Crystal, Symmetry, Method, Result
Sc4Si3, I-43d, r2SCAN, elastic constant C11 189 GPa; elastic constant C12 39.3 GPa; elastic constant C44 46.9 GPa
intermetallic BaAgSn, No. 44, r2SCAN, elastic constant C44 23.9 GPa; elastic constant C55 32.4 GPa; elastic constant C66 20.6 GPa